Compound & Case & Method & Remark & Result \\
\hline
amorphous Al2O3 with 7.2×10¹⁴ OH/cm² & reaction [C4H10N]* + MoO2Cl2 → Cl* + [C4H10N]MoO2Cl* at a full inhibitor layer of butylamine (bound by BuNH2 + OH* → C4H10N* + H2O; 3.6 per nm²), less one molecule per cell,, 1.11 nm² cell, gas at 10 Pa & transition-state theory on optB88-vdW//r2SCAN+rVV10 & not checked against measurements; an unconfirmed saddle; one patch of a glass that a learned potential made; other bonds change too; the slab has a lower form; with estimated vibrations & log10 of the rate constant of the reaction from the adsorbed state in s⁻¹ (400 °C) 4.1 \\
amorphous HfO2 with 6.7×10¹⁴ OH/cm² & reaction [C5H7O2]* + HfCp(NMe2)3 → NMe2* + [C5H7O2]Hf(C5H5)(NMe2)2* (HfCp(NMe2)3 = (cyclopentadienyl)tris(dimethylamido)hafnium) at a full inhibitor layer of acetylacetone (enol) (bound by Hacac + OH* → C5H7O2* + H2O; 3.3 per nm²), less one molecule per cell,, 1.19 nm² cell, gas at 10 Pa & transition-state theory on ωB97M-V//r2SCAN+rVV10 & not checked against measurements; a higher saddle may lie on the way; from a constrained structure, not a true saddle; one patch of a glass that a learned potential made; with estimated vibrations & log10 of the rate constant of the reaction from the adsorbed state in s⁻¹ (250 °C) -13.5 \\
methylated amorphous SiO2 (a model of SiOCH), with 2.8 Si-CH3 and 1.4 OH per nm² & reaction O-H* + Ru(C6H6)(chd) → O-Ru(chd)(C6H6·H)* (Ru(C6H6)(chd) = (benzene)(1,3-cyclohexadiene)ruthenium), 1.45 nm² cell, gas at 10 Pa & transition-state theory on optB88-vdW//r2SCAN+rVV10 & r2SCAN+rVV10 missed its lab check on sticking probabilities; a higher saddle may lie on the way; a lower path may exist; one patch of a glass that a learned potential made; the slab may have a lower form; with estimated vibrations & log10 of the rate constant of the reaction from the adsorbed state in s⁻¹ (250 °C) -1.4 \\
model native oxide of Cu: Cu2O(100), bridging OH coverage 5.6 per nm² & reaction O-[C3H9Si]* + HfCl4 → O-HfCl3* + [C3H9Si]Cl at a full inhibitor layer of (dimethylamino)trimethylsilane (bound by SiMe3(NMe2) + H* → SiC3H9* + C2H7N; 2.8 per nm²), less one molecule per cell,, 1.43 nm² cell, gas at 10 Pa & transition-state theory on HSE06-D3(BJ)//r2SCAN+rVV10 & not checked against measurements; with estimated vibrations & log10 of the rate constant of the reaction from the adsorbed state in s⁻¹ (250 °C) -9.4 \\